Calculated properties

[r2SCAN] Ti2CuAl5 [P4/mmm, tetragonal], spin-orbit: if heavy: r2SCAN resistivity of a square wire of width 8 nm at 300 K, including any spin-orbit correction = 26.3 μΩ cm
[r2SCAN] SrCoSiH [P4/nmm, tetragonal], spin-orbit: if heavy: r2SCAN resistivity of a square wire of width 8 nm at 300 K, including any spin-orbit correction = 46.6 μΩ cm
[r2SCAN] Y3As2Se [Immm, orthorhombic], spin-orbit: if heavy: r2SCAN resistivity of a square wire of width 8 nm at 300 K, including any spin-orbit correction = 32.9 μΩ cm
[r2SCAN] V4MoC4 [I4/m, tetragonal], spin-orbit: if heavy: r2SCAN resistivity of a square wire of width 8 nm at 300 K, including any spin-orbit correction = 54.6 μΩ cm